Computed values

Calculations on NaSm3GeS7 (space group P6_3) with r²SCAN (remark: without LO-TO splitting) yield a top zone-centre optical mode of 427 1/cm.
Calculations on CrCoPt2 (space group P4/mmm) with r²SCAN (remark: without LO-TO splitting) yield a top zone-centre optical mode of 251 1/cm.
With r2SCAN+rVV10, we obtain for ordered SrAgSb0.5P0.5 (space group P-6m2) (remark: without LO-TO splitting) a top zone-centre optical mode of 196 1/cm.
Calculations on CsYMo2O8 (space group P2/c) with r²SCAN (remark: without LO-TO splitting) yield a top zone-centre optical mode of 970 1/cm.
With r²SCAN, we obtain for PbZrO3 (space group R-3c) (remark: has imaginary modes; without LO-TO splitting) a top zone-centre optical mode of 781 1/cm.
With r²SCAN, we obtain for YAg(CO3)2 (space group C2/c) (remark: without LO-TO splitting) a top zone-centre optical mode of 1561 1/cm.
With r²SCAN, we obtain for barite-type CsClO4 (remark: without LO-TO splitting) a top zone-centre optical mode of 1181 1/cm.
Calculations on K2IrTe3O12 (space group C2/m) with r²SCAN (remark: has imaginary modes; without LO-TO splitting) yield a top zone-centre optical mode of 804 1/cm.
Calculations on Ca2LaTaO6 (space group Pc) with r²SCAN (remark: without LO-TO splitting) yield a top zone-centre optical mode of 754 1/cm.
With r2SCAN+rVV10, we obtain for CsPrS2 (space group R-3m) (remark: without LO-TO splitting) a top zone-centre optical mode of 260 1/cm.
With r2SCAN+rVV10, we obtain for TiP2S6 (space group R3) (remark: without LO-TO splitting) a top zone-centre optical mode of 583 1/cm.
Calculations on AgZnScF6 (space group P-31c) with r²SCAN (remark: without LO-TO splitting) yield a top zone-centre optical mode of 535 1/cm.
Calculations on Ra3TiS5 (space group I4/mcm) with r2SCAN+rVV10 (remark: without LO-TO splitting) yield a top zone-centre optical mode of 465 1/cm.
Calculations on InGa7Sb8 (space group F-43m) with r2SCAN+rVV10 (remark: without LO-TO splitting) yield a top zone-centre optical mode of 221 1/cm.
With r²SCAN, we obtain for LuScO3 (space group Pnma) (remark: without LO-TO splitting) a top zone-centre optical mode of 676 1/cm.
With r²SCAN, we obtain for Ag3MoO3F3 (space group R3) (remark: without LO-TO splitting) a top zone-centre optical mode of 853 1/cm.
Calculations on YPd2O4 (space group I4_1/a) with r²SCAN (remark: without LO-TO splitting) yield a top zone-centre optical mode of 604 1/cm.
Calculations on Al3AsTe3 (space group Cm) with r2SCAN+rVV10 (remark: without LO-TO splitting) yield a top zone-centre optical mode of 382 1/cm.
Calculations on BaLa2CrO5 (space group Immm) with r2SCAN+U (remark: has imaginary modes; without LO-TO splitting) yield a top zone-centre optical mode of 693 1/cm.
Calculations on CuBO2 (space group I-42d) with r²SCAN (remark: without LO-TO splitting) yield a top zone-centre optical mode of 940 1/cm.
With r2SCAN+rVV10, we obtain for vacancy-ordered double perovskite Rb2PdI6 (remark: has imaginary modes; without LO-TO splitting) a top zone-centre optical mode of 203 1/cm.
With r²SCAN, we obtain for BaGaPaO5 (space group C2/c) (remark: has imaginary modes; without LO-TO splitting) a top zone-centre optical mode of 784 1/cm.
With r²SCAN, we obtain for Cu2ZnSnSe3S (space group P1) (remark: without LO-TO splitting) a top zone-centre optical mode of 308 1/cm.
With r²SCAN, we obtain for CaZr(AsO4)2 (space group I-4m2) (remark: without LO-TO splitting) a top zone-centre optical mode of 913 1/cm.
With r2SCAN+rVV10, we obtain for As2S3 (space group C2/m) (remark: without LO-TO splitting) a top zone-centre optical mode of 355 1/cm.
Calculations on Th3P4-type Nd3S4 with r²SCAN (remark: without LO-TO splitting) yield a top zone-centre optical mode of 286 1/cm.
Calculations on (H3O)2KAlF6 (space group Pa-3) with r²SCAN (remark: without LO-TO splitting) yield a top zone-centre optical mode of 2853 1/cm.
Calculations on PrZr2F11 (space group Ibam) with r²SCAN (remark: without LO-TO splitting) yield a top zone-centre optical mode of 646 1/cm.
Calculations on NaGaTe2 (space group I4/mcm) with r2SCAN+rVV10 (remark: without LO-TO splitting) yield a top zone-centre optical mode of 233 1/cm.
With r²SCAN, we obtain for Ta3O7F (space group Cmmm) (remark: has imaginary modes; without LO-TO splitting) a top zone-centre optical mode of 896 1/cm.
Calculations on Nb2Se3 (space group P21/m) with r²SCAN (remark: has imaginary modes; without LO-TO splitting) yield a top zone-centre optical mode of 307 1/cm.
With r2SCAN+U, we obtain for Sr3Mn2O6 (space group R-3c) (remark: without LO-TO splitting) a top zone-centre optical mode of 616 1/cm.